Calculated properties

PET-OMat-S+D3(BJ) (machine-learned potential) run on Cd5S3Se2 (C2), In substituting for Cd (site 1 of 3), 1 in 15 finished: substitution energy = 0.31 eV
DFT (PBEsol) run on SrAuF4 (I4/mcm), point defect Cl_F, 1/16 substitution finished: substitution energy = 1.75 eV
TM run on PtSeTe (C2/m), point defect Ga_Pt (next to 6 Se), 1/12 substitution (remark: doubtful: it includes the strain energy of another functional's geometry) finished: substitution energy = -0.62 eV
SOGGA run on B5N4As (Imm2, no. 44), B-site Zn (next to 3 N), 1 out of 25 (remark: doubtful: it includes the strain energy of another functional's geometry) finished: substitution energy = 2.23 eV
DFT (LDA) run on Ca6TaO8 (I4/mmm), point defect F_O (6-fold site), 1/16 substitution (remark: doubtful: it includes the strain energy of another functional's geometry) finished: substitution energy = 1.55 eV
DFT (r2SCAN) run on Cu4Zn8Sn (C2/m), point defect Hg_Zn (14-fold site), 1/16 substitution finished: substitution energy = 0.44 eV
SevenNet-0 (machine-learned potential) run on ZrCuAl2 (C2/m), point defect Nb_Zr (16-fold site), 1/9 substitution finished: substitution energy = 0.29 eV
hybrid DFT (HSE06) run on RhPd3Te6 (R3), point defect Br_Te (site 2 of 2), 1/18 substitution finished: substitution energy = -0.01 eV
DFT (PBEsol) run on IrIn6 (P4/mmm), point defect Cu_Ir, 1/4 substitution (remark: doubtful) finished: substitution energy = 0.44 eV
hybrid DFT (HSE06) run on Ag3BiSe4 (I-42m), point defect Na_Ag (site 1 of 2), 1/12 substitution finished: substitution energy = -1.49 eV
AM05 run on Ba2Mg4InGa3 (P-4m2), Cd substituting for Mg (site 2 of 3), 1 in 16 (remark: doubtful: it includes the strain energy of another functional's geometry) finished: substitution energy = -0.16 eV
r2SCAN+SOC run on Y3NiAl3Ge2 (P31m), point defect Ga_Ge, 1/6 substitution finished: substitution energy = 0.28 eV